Simulation summary

Q: What does r2SCAN+rVV10 give for Ba2Sb3As [Pm]?
A: The calculated bandgap is 0.00 eV.

Q: What does PBEsol give for C15 ZrV2 [Fd-3m]?
A: The calculated bandgap is 0.00 eV.
In the lab, ZrV2 (Fd-3m) shows a band gap of 0 eV (a metal, no gap).